Computed values

Formula & System & Method & Remark & net Pt loading per cycle at T = 300 °C [atoms/nm²] \\
\hline
thermal ALD of Pt on Pt(111) from Pt(MeCp)(CH3)3, then H2 & doses: 10 Pa for 2 s then 100 Pa for 10 s, with 5 s purges & a mean-field microkinetic model on optB88-vdW//rev-vdW-DF2 (worse than guessing on published processes) & this model missed its lab check; the model has no sink for the precursor's carbon, so any that stays limits growth; no growth of Pt, with solid C favoured; that may be false, as this functional puts deposition too far uphill & 0.00 \\